{"compound": "decomposition of surface-bound CH3C(CH)(CH3)NH2 to surface-bound CH3C(C)(CH3)NH2 and hydrogen adatom on Mo(110)", "method": "rev-vdW-DF2", "remark": "not checked against measurements", "reaction energy at infinite separation of the adsorbed species [eV]": -0.54}
{"compound": "the aqueous equilibrium [Ga(H3SiO4)(H2O)5]²⁺ + H3SiO4⁻ ⇌ [Ga(H3SiO4)2(H2O)4]⁺ + H2O", "system": "ligand, in any protonation state: silicate", "method": "ωB97M-V/SMD//B3LYP-D4 with no outer waters", "remark": "this method missed its lab check; the method's mean absolute error on like measurements is 8.1 log units", "log K for binding at 25 °C": 16.7, "standard reaction Gibbs energy at 25 °C [kJ/mol]": -95.2}
{"compound": "SiBrI2* dissociation to SiI2* and Br* on C54-phase TiSi2(131) with mixed Si/Ti termination (indexed with a < b < c)", "method": "optB88-vdW//rev-vdW-DF2", "remark": "not checked against measurements", "reaction energy at infinite separation of the adsorbed species [eV]": -0.47}
{"compound": "H2PO4⁻-induced splitting of the Si–N bond of the water-solvated silicon nitride cluster Si(NH2)2F-NHSiH3", "system": "associative pathway, 3 additional explicit waters, etchant concentration 1 mol/L", "method": "ωB97M-V/SMD//B3LYP-D4", "remark": "this method missed its lab check; a structure keeps a stray imaginary mode", "ΔG(separated reactants → product complex) at 25 °C [kJ/mol]": -53.7}
{"compound": "polar orthorhombic (Pca21) HfO2 with Yb on 18.8% of the cation sites and compensating vacancies on 4.69% of the O sites", "system": "stress-free, one quasi-random Hf26Yb6O61 cell", "method": "r2SCAN", "remark": "not checked against measurements; the polar phase is strongly distorted; a more distorted form of the stress-free polar phase is lower", "tr(ε_∞)/3": 4.51}
{"compound": "amorphous 1:2:1 indium-gallium-zinc oxide", "system": "Zn atom (bonded to 5 O; 2.72 Å from the defect) at interstitial H (charge +1; as a hydroxyl; nearest metals Ga at 2.3 Å, Zn at 2.4 Å, Ga at 2.5 Å, Zn at 2.7 Å and Ga at 2.9 Å)", "method": "r2SCAN", "remark": "such values missed their lab check; a learned potential made the glass", "C_Q (e²qQ/h) of ⁶⁷Zn [MHz]": 29.3, "asymmetry parameter of the nuclear quadrupole interaction": 0.44}
{"compound": "two-atom system of uncharged Pd and Tl in free space", "system": "pair energy minus the sum of the isolated-atom energies, lowest state found", "method": "scalar-relativistic LDA", "remark": "not checked against measurements", "V(r = 0.4 Å) [eV]": 8259.0, "V(r = 0.45 Å) [eV]": 5760.2, "V(r = 0.5 Å) [eV]": 4145.0, "V(r = 0.6 Å) [eV]": 2301.8, "V(r = 0.7 Å) [eV]": 1327.3, "V(r = 0.8 Å) [eV]": 782.9}
{"compound": "wurtzite gallium nitride", "system": "F-O pair (F_i–O_N), charge +1, spin 1/2, about C1 symmetry, nucleus: Ga with 4 N at 1.94 Å, 1.94 Å from the atom with the most spin", "method": "PBEsol on HSE06 geometries", "remark": "this charge is never the stable one; the isotropic part lacks core polarization", "Fermi contact term for ⁶⁹Ga [MHz]": -71.9, "anisotropic part (A∥ − a_iso)/2 of the ⁶⁹Ga hyperfine interaction [MHz]": -1.59}
{"compound": "a-SiO2 with 4.1 OH/nm²", "system": "etch step (*O)3Si(OH) + HF(g) → (*O)3SiF + H2O(g) (HF replacing OH), reactant-state bonds at one Si centre: r(Si–O) = 1.60/1.63/1.64/1.64 Å, cell area = 1.45 nm²", "method": "transition-state theory on HSE06-D3(BJ)//r2SCAN+rVV10", "remark": "r2SCAN+rVV10 missed its lab check on barriers; one patch of a glass that a learned potential made; one site of one small amorphous model; the surface is metastable, as it has a lower form", "log10 of the rate per vacant site in s⁻¹ for barrier crossing from the gas phase, 1 Torr and 25 °C": -11.0, "log10 of the rate per vacant site in s⁻¹ for barrier crossing from the gas phase, 1 Torr and 250 °C": -5.3, "log10 of the rate per vacant site in s⁻¹ for barrier crossing from the gas phase, 1 Torr and 600 °C": -2.2, "log10 of the rate constant (s⁻¹) from the adsorbed state at 25 °C": -9.1, "log10 of the rate constant (s⁻¹) from the adsorbed state at 250 °C": 0.1, "log10 of the rate constant (s⁻¹) from the adsorbed state at 600 °C": 5.0}
{"compound": "gaseous RhH2F", "system": "name: fluorodihydridorhodium", "method": "CCSD(T)//ωB97X-D3(BJ)", "remark": "not checked against measurements; a species has a lower, rearranged form; a ground state's spin is unsure", "ionization energy (adiabatic, cation rearranged) [eV]": 9.47}
{"compound": "two-atom system of uncharged Al and Sb in free space", "system": "energies in the center-of-mass system, collision at zero impact parameter, lowest state found", "method": "scalar-relativistic PBE0", "remark": "not checked against measurements", "minimum approach distance at an energy of 1 eV [angstrom]": 1.936, "minimum approach distance at an energy of 3 eV [angstrom]": 1.809, "minimum approach distance at an energy of 10 eV [angstrom]": 1.586, "minimum approach distance at an energy of 30 eV [angstrom]": 1.319, "minimum approach distance at an energy of 100 eV [angstrom]": 1.020, "minimum approach distance at an energy of 300 eV [angstrom]": 0.786}
{"compound": "two-atom system of uncharged Zn and W in free space", "system": "energies in the center-of-mass system, collision at zero impact parameter, lowest state found", "method": "scalar-relativistic CCSD(T)", "remark": "not checked against measurements; lacks spin-orbit coupling, which matters here", "minimum approach distance at an energy of 1 eV [angstrom]": 2.082, "minimum approach distance at an energy of 3 eV [angstrom]": 1.913, "minimum approach distance at an energy of 30 eV [angstrom]": 1.381, "minimum approach distance at an energy of 100 eV [angstrom]": 1.102}
{"compound": "monoclinic zirconium dioxide", "system": "La substituting for Zr, charge +2, spin 3/2, about C1 symmetry, nucleus: O with 3 Zr at 2.09 to 2.27 Å and 1 O at 2.31 Å, 5.33 Å from the atom with the most spin", "method": "DD-PBE0 on HSE06 geometries", "remark": "a lower, rearranged state exists", "¹⁷O hyperfine coupling (A_xx + A_yy + A_zz)/3 [MHz]": -16.8, "oxygen-17 anisotropic hyperfine constant b, defined by A∥ = a + 2b [MHz]": -22.3, "¹⁷O nuclear quadrupole coupling e²Qq/h [MHz]": -6.99, "Voronoi spin population of the atom [electrons]": 0.424}
{"compound": "LuNi2Ge2", "space_group": "I4/mmm, no. 139", "system": "r2SCAN-optimized geometry", "method": "r2SCAN + Boltzmann transport with a constant mean free path", "remark": "not checked against measurements", "three-axis average of the transverse orbital MR at a field-mean free path product of 100 T nm [%]": 0.96, "three-axis average of the transverse orbital MR at a field-mean free path product of 1000 T nm [%]": 22, "orbital Δρ/ρ (B ∥ I, three-axis average, Bℓ = 100 T nm) [%]": 0.48, "orbital Δρ/ρ (B ∥ I, three-axis average, Bℓ = 1000 T nm) [%]": 11}
{"compound": "Ru (0001), bare", "system": "reaction Ru(EtCp)2 → C14H17Ru* + H* (by C-H scission; Ru(EtCp)2 = bis(ethylcyclopentadienyl)ruthenium) at a full inhibitor layer of hexafluoroacetylacetone (enol) (bound by Hhfac → C5HO2F6* + ½ H2; 2.5 per nm²), less one molecule per cell,, 1.57 nm² periodic slab, gas held at 10 Pa", "method": "transition-state theory on r2SCAN+rVV10", "remark": "not checked against measurements; with estimated vibrations", "decadic logarithm of the reverse reaction rate constant, k in s⁻¹, at 250 °C": 9.4, "log10 of the reaction probability at 250 °C": 0.0}
{"compound": "the gas-phase dissociative electron attachment e⁻ + RuI(CO) → Ru(CO) + I⁻", "method": "B2GP-PLYP-D3(BJ)//ωB97X-D3(BJ)", "remark": "not checked against measurements; a ground state's spin is unsure", "thermodynamic threshold (T = 0 K) [eV]": -0.52}